Computed values

formula; space group; system; theory; lowest optical phonon at the zone centre (negative if imaginary) [cm⁻¹]
Mg2ZnO3; P-3m1; -1% uniaxial strain along [0001]; PET-OMAD-S (machine-learned potential); 153.4
ClInLiP; R3m; -; CHGNet 0.3.0+D3(BJ) (machine-learned potential); 59.45
AlAsGaSb; R3m; -1% (10-10) biaxial strain; DFT-PBEsol; 50.04
β-PtO2; Pnnm; +2.4% biaxial strain in the (001) plane, other dimensions held; DFT-PBE; 160.9
Al2Mo; P4/mmm; +1.5% (001) biaxial strain; EAM (force field); -50.54
NiPS3; C2/m; +1.5% (001) biaxial strain, out-of-plane dimension fixed; rVV10; 103.5
Se2Si; P6222; -; PBE+D3(BJ); -42.87
C2PbSi; R3m; -; PET-OMat-S (machine-learned potential); 141.9